First-principles data

| compound | space group | case | theory | result |
|---|---|---|---|---|
| Co2Zn2Ge | P-3m1 | - | DFT (PBEsol) | resistivity times mean free path, ρλ (in the basal plane) 9.935 10⁻¹⁶ Ω m²; resistivity times mean free path, ρλ (along c) 20.96 10⁻¹⁶ Ω m²; Poisson's ratio (Hill average) 0.320; longitudinal speed of sound in a polycrystal 5.362 km/s; transverse speed of sound in a polycrystal 2.761 km/s; elastic Debye temperature 390.0 K |
| SrCuSi | P-6m2, no. 187 | on the lattice of SrGaSi | r2SCAN meta-GGA | resistivity times mean free path, ρλ (in the basal plane) 11.10 10⁻¹⁶ Ω m²; resistivity times mean free path, ρλ (along c) 49.39 10⁻¹⁶ Ω m² |
| CaPd2PGe | I4mm, no. 107 | - | DFT (PBEsol) | resistivity times mean free path, ρλ (in the basal plane) 16.38 10⁻¹⁶ Ω m²; resistivity times mean free path, ρλ (along c) 9.733 10⁻¹⁶ Ω m²; Poisson's ratio (Hill average) 0.342; longitudinal speed of sound in a polycrystal 4.915 km/s; transverse speed of sound in a polycrystal 2.411 km/s; elastic Debye temperature 311.7 K |
| Hf2TiVN | P4/mmm, no. 123 | on the lattice of Hf2TiTaN | DFT (PBEsol) | resistivity times mean free path, ρλ (in the basal plane) 11.22 10⁻¹⁶ Ω m²; resistivity times mean free path, ρλ (along c) 11.25 10⁻¹⁶ Ω m² |
| Zn3C | R-3m, no. 166 | - | r2SCAN meta-GGA | resistivity times mean free path, ρλ (in the basal plane) 8.326 10⁻¹⁶ Ω m²; resistivity times mean free path, ρλ (along c) 12.61 10⁻¹⁶ Ω m² |
| Sc2As | P4/nmm | - | DFT (PBEsol) | resistivity times mean free path, ρλ (in the basal plane) 11.77 10⁻¹⁶ Ω m²; resistivity times mean free path, ρλ (along c) 81.68 10⁻¹⁶ Ω m²; Poisson's ratio (Hill average) 0.227; longitudinal speed of sound in a polycrystal 6.037 km/s; transverse speed of sound in a polycrystal 3.589 km/s; elastic Debye temperature 441.8 K |
| Zr2TaRh | P4/mmm, no. 123 | on the lattice of Ti2TaRh | r2SCAN meta-GGA | resistivity times mean free path, ρλ (in the basal plane) 7.326 10⁻¹⁶ Ω m²; resistivity times mean free path, ρλ (along c) 11.10 10⁻¹⁶ Ω m² |
| ZrTiNSe | R3m, no. 160 | - | r2SCAN meta-GGA | resistivity times mean free path, ρλ (in the basal plane) 12.38 10⁻¹⁶ Ω m²; resistivity times mean free path, ρλ (along c) 13.01 10⁻¹⁶ Ω m² |